The 121Sb Mössbauer parameters of Ca5Si2Sb (I4/mcm) was studied in r2SCAN, where its Sb isomer shift relative to InSb equals 1.39 mm/s and its asymmetry parameter of the electric field gradient at Sb equals 0.00.
The 121Sb Mössbauer spectrum of NiPt6Sb (Fmmm) was studied in r2SCAN, where its Sb isomer shift relative to InSb equals 2.15 mm/s, its Sb quadrupole interaction eQV_zz equals -2.67 mm/s, its zz component of the Sb electric-field-gradient tensor in its principal axis system equals 6.10 ×10²¹ V/m² and its asymmetry parameter of the electric field gradient at Sb equals 0.34.
Within r2SCAN, the 121Sb Mössbauer spectrum of PtSb2 (Pnnm) is found to have a Sb isomer shift relative to InSb of -0.30 mm/s, a Sb quadrupole interaction eQV_zz of -3.54 mm/s, a zz component of the Sb electric-field-gradient tensor in its principal axis system of 8.08 ×10²¹ V/m² and an asymmetry parameter of the electric field gradient at Sb of 0.27.
Within r2SCAN+rVV10, the 121Sb Mössbauer parameters of Na3SrEu2Sb2As (Amm2) is found to have a Sb isomer shift relative to InSb of 1.53 mm/s, a Sb quadrupole interaction eQV_zz of 0.93 mm/s, a zz component of the Sb electric-field-gradient tensor in its principal axis system of -2.12 ×10²¹ V/m² and an asymmetry parameter of the electric field gradient at Sb of 0.58.
The 121Sb Mössbauer parameters of La3Ir3Sb4 (I-43d) was studied in r2SCAN, where its Sb isomer shift relative to InSb equals 0.56 mm/s, its Sb quadrupole interaction eQV_zz equals 3.52 mm/s, its zz component of the Sb electric-field-gradient tensor in its principal axis system equals -8.03 ×10²¹ V/m² and its asymmetry parameter of the electric field gradient at Sb equals 0.00.
The 121Sb Mössbauer parameters of Zr4C3Sb (P63/mmc) was studied in r2SCAN, where its Sb isomer shift relative to InSb equals 0.12 mm/s, its Sb quadrupole interaction eQV_zz equals 10.48 mm/s, its zz component of the Sb electric-field-gradient tensor in its principal axis system equals -23.9 ×10²¹ V/m² and its asymmetry parameter of the electric field gradient at Sb equals 0.00.
The 121Sb Mössbauer parameters of SrSbO2Cl (Cmcm) was studied in r2SCAN, where its Sb isomer shift relative to InSb equals -2.73 mm/s, its Sb quadrupole interaction eQV_zz equals 13.49 mm/s, its zz component of the Sb electric-field-gradient tensor in its principal axis system equals -30.8 ×10²¹ V/m² and its asymmetry parameter of the electric field gradient at Sb equals 0.22.
The 121Sb Mössbauer parameters of Y2GeSb (Cmcm) was studied in r2SCAN+rVV10, where its Sb isomer shift relative to InSb equals 1.37 mm/s, its Sb quadrupole interaction eQV_zz equals -0.51 mm/s, its zz component of the Sb electric-field-gradient tensor in its principal axis system equals 1.16 ×10²¹ V/m² and its asymmetry parameter of the electric field gradient at Sb equals 0.27.
The 121Sb Mössbauer parameters of BiMg2SbO6 (R3) was studied in r2SCAN, where its Sb isomer shift relative to InSb equals 7.65 mm/s, its Sb quadrupole interaction eQV_zz equals -0.73 mm/s, its zz component of the Sb electric-field-gradient tensor in its principal axis system equals 1.66 ×10²¹ V/m² and its asymmetry parameter of the electric field gradient at Sb equals 0.00.
The 121Sb Mössbauer spectrum of Y6Sn2SbSe3 (C2/m) was studied in r2SCAN+rVV10, where its Sb isomer shift relative to InSb equals 1.63 mm/s, its Sb quadrupole interaction eQV_zz equals -1.18 mm/s, its zz component of the Sb electric-field-gradient tensor in its principal axis system equals 2.70 ×10²¹ V/m² and its asymmetry parameter of the electric field gradient at Sb equals 0.33.
The 121Sb Mössbauer spectrum of Ti4IrSb2 (I4/mcm) was studied in r2SCAN, where its Sb isomer shift relative to InSb equals 1.16 mm/s, its Sb quadrupole interaction eQV_zz equals -4.40 mm/s, its zz component of the Sb electric-field-gradient tensor in its principal axis system equals 10.0 ×10²¹ V/m² and its asymmetry parameter of the electric field gradient at Sb equals 0.26.
The 121Sb Mössbauer parameters of MnSn2SbS5 (Cmc21) was studied in r2SCAN+rVV10, where its Sb isomer shift relative to InSb equals -6.73 mm/s, its Sb quadrupole interaction eQV_zz equals 1.97 mm/s, its zz component of the Sb electric-field-gradient tensor in its principal axis system equals -4.49 ×10²¹ V/m² and its asymmetry parameter of the electric field gradient at Sb equals 0.43.
The 121Sb Mössbauer parameters of LiNpSb2O8 (Cmmm) was studied in r2SCAN, where its Sb isomer shift relative to InSb equals 7.80 mm/s, its Sb quadrupole interaction eQV_zz equals -3.02 mm/s, its zz component of the Sb electric-field-gradient tensor in its principal axis system equals 6.88 ×10²¹ V/m² and its asymmetry parameter of the electric field gradient at Sb equals 0.55.
The 121Sb Mössbauer spectrum of Y4Pd15Sb (P4/mmm) was studied in r2SCAN, where its Sb isomer shift relative to InSb equals 0.47 mm/s, its Sb quadrupole interaction eQV_zz equals -0.18 mm/s, its zz component of the Sb electric-field-gradient tensor in its principal axis system equals 0.40 ×10²¹ V/m² and its asymmetry parameter of the electric field gradient at Sb equals 0.00.
Within r2SCAN+rVV10, the 121Sb Mössbauer parameters of K3Y2SbTe6 (C2/m) is found to have a Sb isomer shift relative to InSb of -7.17 mm/s, a Sb quadrupole interaction eQV_zz of 1.36 mm/s, a zz component of the Sb electric-field-gradient tensor in its principal axis system of -3.10 ×10²¹ V/m² and an asymmetry parameter of the electric field gradient at Sb of 0.01.
Within r2SCAN+rVV10, the 121Sb Mössbauer parameters of K4Na2BiSb (P-6m2) is found to have a Sb isomer shift relative to InSb of 1.11 mm/s, a Sb quadrupole interaction eQV_zz of 0.04 mm/s, a zz component of the Sb electric-field-gradient tensor in its principal axis system of -0.081 ×10²¹ V/m² and an asymmetry parameter of the electric field gradient at Sb of 0.00.
The 121Sb Mössbauer parameters of BiTiSbO6 (P-31c) was studied in r2SCAN, where its Sb isomer shift relative to InSb equals 8.06 mm/s, its Sb quadrupole interaction eQV_zz equals -1.21 mm/s, its zz component of the Sb electric-field-gradient tensor in its principal axis system equals 2.77 ×10²¹ V/m² and its asymmetry parameter of the electric field gradient at Sb equals 0.00.
Within r2SCAN+rVV10, the 121Sb Mössbauer spectrum of Rb2LiLuSb2 (Ibam) is found to have a Sb isomer shift relative to InSb of 1.33 mm/s, a Sb quadrupole interaction eQV_zz of -4.40 mm/s, a zz component of the Sb electric-field-gradient tensor in its principal axis system of 10.0 ×10²¹ V/m² and an asymmetry parameter of the electric field gradient at Sb of 0.15.
Within r2SCAN, the 121Sb Mössbauer parameters of SmPdSb (P63/mmc) is found to have a Sb isomer shift relative to InSb of 2.27 mm/s, a Sb quadrupole interaction eQV_zz of 3.26 mm/s, a zz component of the Sb electric-field-gradient tensor in its principal axis system of -7.43 ×10²¹ V/m² and an asymmetry parameter of the electric field gradient at Sb of 0.00.
Within r2SCAN+rVV10, the 121Sb Mössbauer parameters of PdSb2F12 (palladium hexafluoroantimonate) (P-1) is found to have a Sb isomer shift relative to InSb of 9.40 mm/s, a Sb quadrupole interaction eQV_zz of 3.83 mm/s, a zz component of the Sb electric-field-gradient tensor in its principal axis system of -8.73 ×10²¹ V/m² and an asymmetry parameter of the electric field gradient at Sb of 0.89.
The 121Sb Mössbauer parameters of Pu4Sb2AsN2 (C2/m) was studied in r2SCAN, where its Sb isomer shift relative to InSb equals 0.46 mm/s, its Sb quadrupole interaction eQV_zz equals 3.16 mm/s, its zz component of the Sb electric-field-gradient tensor in its principal axis system equals -7.21 ×10²¹ V/m² and its asymmetry parameter of the electric field gradient at Sb equals 0.37.
The 121Sb Mössbauer parameters of Ca4SbS2 (Cmcm) was studied in r2SCAN+rVV10, where its Sb isomer shift relative to InSb equals 1.48 mm/s, its Sb quadrupole interaction eQV_zz equals 6.61 mm/s, its zz component of the Sb electric-field-gradient tensor in its principal axis system equals -15.1 ×10²¹ V/m² and its asymmetry parameter of the electric field gradient at Sb equals 0.47.
The 121Sb Mössbauer spectrum of Tl3MnSb2S6 (P-1) was studied in r2SCAN, where its Sb isomer shift relative to InSb equals -6.22 mm/s, its Sb quadrupole interaction eQV_zz equals 6.02 mm/s, its zz component of the Sb electric-field-gradient tensor in its principal axis system equals -13.7 ×10²¹ V/m² and its asymmetry parameter of the electric field gradient at Sb equals 0.08.
Within r2SCAN+rVV10, the 121Sb Mössbauer spectrum of C12H15O2S4Sb (P-1) is found to have a Sb isomer shift relative to InSb of -3.89 mm/s, a Sb quadrupole interaction eQV_zz of 20.10 mm/s, a zz component of the Sb electric-field-gradient tensor in its principal axis system of -45.8 ×10²¹ V/m² and an asymmetry parameter of the electric field gradient at Sb of 0.29.
The 121Sb Mössbauer parameters of Pd6AlSb2 (P-62m) was studied in r2SCAN, where its Sb isomer shift relative to InSb equals 1.00 mm/s, its Sb quadrupole interaction eQV_zz equals -6.02 mm/s, its zz component of the Sb electric-field-gradient tensor in its principal axis system equals 13.7 ×10²¹ V/m² and its asymmetry parameter of the electric field gradient at Sb equals 0.00.
Within r2SCAN+rVV10, the 121Sb Mössbauer parameters of Y4CBiSb (Cmcm) is found to have a Sb isomer shift relative to InSb of 1.76 mm/s, a Sb quadrupole interaction eQV_zz of 3.26 mm/s, a zz component of the Sb electric-field-gradient tensor in its principal axis system of -7.44 ×10²¹ V/m² and an asymmetry parameter of the electric field gradient at Sb of 0.03.
Within r2SCAN, the 121Sb Mössbauer parameters of Sc5Sb2As (Pnma) is found to have a Sb isomer shift relative to InSb of 1.86 mm/s, a Sb quadrupole interaction eQV_zz of 2.26 mm/s, a zz component of the Sb electric-field-gradient tensor in its principal axis system of -5.17 ×10²¹ V/m² and an asymmetry parameter of the electric field gradient at Sb of 0.77.
The 121Sb Mössbauer parameters of AgSbF6 (silver(I) hexafluoroantimonate) (Fm-3m) was studied in r2SCAN, where its Sb isomer shift relative to InSb equals 9.50 mm/s and its Sb quadrupole interaction eQV_zz equals 0.00 mm/s.
Within r2SCAN, the 121Sb Mössbauer parameters of Bi3W2SbO12 (P1) is found to have a Sb isomer shift relative to InSb of -6.35 mm/s, a Sb quadrupole interaction eQV_zz of 15.31 mm/s, a zz component of the Sb electric-field-gradient tensor in its principal axis system of -34.9 ×10²¹ V/m² and an asymmetry parameter of the electric field gradient at Sb of 0.27.
The 121Sb Mössbauer parameters of Hf6SnSb2 (P-62m) was studied in r2SCAN, where its Sb isomer shift relative to InSb equals 2.60 mm/s, its Sb quadrupole interaction eQV_zz equals -2.11 mm/s, its zz component of the Sb electric-field-gradient tensor in its principal axis system equals 4.82 ×10²¹ V/m² and its asymmetry parameter of the electric field gradient at Sb equals 0.00.
Within r2SCAN+rVV10, the 121Sb Mössbauer parameters of Sn4Sb2TeSe (Fmm2) is found to have a Sb isomer shift relative to InSb of -1.17 mm/s.
Within r2SCAN, the 121Sb Mössbauer parameters of Y2Rh3Sb (P63/mmc) is found to have a Sb isomer shift relative to InSb of 2.66 mm/s, a Sb quadrupole interaction eQV_zz of 1.04 mm/s, a zz component of the Sb electric-field-gradient tensor in its principal axis system of -2.38 ×10²¹ V/m² and an asymmetry parameter of the electric field gradient at Sb of 0.00.